First-principles data

| Crystal | Space group | System | Functional | Remark | Result |
|---|---|---|---|---|---|
| AlIn3As4 | P-43m | O_i, alloy with ordered site occupancies | DD-RSH-CAM | - | nearest-neighbour O–Al distance, charge state 0 1.69 Å |
| alpha-aluminium trifluoride | - | O_i | HSE | the guest may have taken a host atom's site | nearest-neighbour O–Al distance, charge state -2 1.68 Å |
| Al7GaN8 | Cm | O_N, at the 4b lattice site of an ordered alloy, surrounded by 3 aluminum and 1 gallium atoms averaging 1.90 Å from the site | HSE | - | nearest-neighbour O–Al distance, charge state +1 1.93 Å; off-centre displacement of the O atom at charge +1 0.03 Å; nearest-neighbour O–Al distance, charge state -1 1.76 Å; off-centre displacement of the O atom at charge -1 0.83 Å |
| Al7BN8 | Cm | O_i, alloy with ordered site occupancies | r²SCAN | the guest may have taken a host atom's site | nearest-neighbour O–Al distance, charge state +1 1.79 Å; nearest-neighbour O–Al distance, charge state 0 1.80 Å |
| zinc-blende aluminum monophosphide | F-43m | O_P | r²SCAN | this charge state isn't settled | nearest-neighbour O–Al distance, charge state 0 1.93 Å; off-centre displacement of the O atom at charge 0 0.57 Å; nearest-neighbour O–Al distance, charge state -1 1.85 Å; off-centre displacement of the O atom at charge -1 0.80 Å |